Formula, Symmetry, Case, Functional, Remark, Result
B2 RuAl(110), No. 221, slab thickness = 6.3 Å, PET-OMat-S (machine-learned potential), -, specific surface energy 2.11 J/m^2
Hf3CN2, Immm, "(001) surface, 19.3 Å film", r2SCAN+SOC, -, electronic DOS in a window of about ±0.2 eV centered on the Fermi energy 0.310 states/eV per atom
SbVTe4(100), No. 31, slab thickness = 7.2 Å, PBEsol, -, E_vac − E_F 4.68 eV
LuLa, -, "film, in (11-20) orientation,, ≈11-Å-thick layer", PBEsol, -, lattice constant a 5.715 Å; unit cell dimension b 6.137 Å; mean nearest-neighbor separation 3.401 Å; thickness between the outermost atoms 9.094 Å
IrCo2Pt(100), No. 119, slab thickness = 3.7 Å, PBEsol, -, specific surface energy 2.67 J/m^2
RbSbF6(11-20), No. 148, slab thickness = 3.9 Å, HSEsol, -, ionization potential 11.29 eV
wurtzite Si0.5Ge0.5, -, -, HSE06@PBE, -, calculated smallest valence-to-conduction band gap at the same k-point 1.072 eV
LaMn2Si2, I4/mmm, -, PBEsol, -, E_f -0.57 eV/atom
Cu2InAlO4, C2/m, "(010) surface, 6.1 Å film", PBEsol, -, mean nearest-neighbor separation 1.857 Å; slab thickness between the outermost nuclei 4.739 Å; shortest interatomic distance d_min 1.765 Å
Bi2Sb2Se2STe3, -, sheet, HSE06, doubtful, conduction band minimum below the vacuum level 4.60 eV
ordered Zr0.25Ti0.75O2, No. 3, "phosphorus-for-oxygen substitution (P_O) (site 3 of 4), 1 out of 16", B3LYP, -, calculated largest eigenvalue gap in the neighborhood of the Fermi level 1.159 eV; calculated energy separation between the highest filled and lowest empty states 0.948 eV; total spin magnetic moment of the cell 1 μB; max. atomic spin moment m_s 0.369 μB
InGaBP3(11-20), No. 156, slab thickness = 5.6 Å, PBE+D3, doubtful: it includes the strain energy of another functional's geometry, specific surface energy 0.61 J/m^2